Computed values

(CH₃)₃CNH₂ adsorbed on Ru(0001) precovered with 1.9 chd per nm² (1.59 nm² cell, chd: 1,3-cyclohexadiene) was studied in RPBE//rev-vdW-DF2 (remark: the same calculation in rev-vdW-DF2 missed its lab check on clean surfaces; the clean surface's cell may differ in width), where its change in adsorption energy from the clean surface (positive if weaker) equals 0.50 eV. Within optB88-vdW//rev-vdW-DF2, adsorbed SiH₃SiH₂ on the silicon-terminated (110) surface of Mo₃Si already bearing 3.7 PF₃ per square nanometer (lateral cell area: 1.35 nm²) (remark: the same calculation in rev-vdW-DF2 missed its lab check on clean surfaces; the layer rearranges into a higher form than its reference, and a lower one may exist; an adsorbate has partly split) is found to have a change in adsorption energy from the clean surface (positive if weaker) of 0.69 eV. Within RPBE//rev-vdW-DF2, NH₃ on the methylcyclopentadienyl-modified Rh(211) slab (initial MeCp surface density 1.7 per nm²) (lateral cell area: 1.78 nm²) (remark: the same calculation in rev-vdW-DF2 missed its lab check on clean surfaces; the layer has a lower arrangement that the search missed; the clean surface's cell may differ in width) is found to have a change in adsorption energy from the clean surface (positive if weaker) of 0.16 eV. Within RPBE//rev-vdW-DF2, CH₃NC(CH₂)NCH₃/Si-terminated CoSi₂(111) with an Cl precoverage of 5.4 nm⁻² (lateral cell area: 1.12 nm²) (remark: the same calculation in rev-vdW-DF2 missed its lab check on clean surfaces; the surface itself rearranges; the layer rearranges into a lower form than its reference) is found to have a change in adsorption energy from the clean surface (positive if weaker) of -0.62 eV.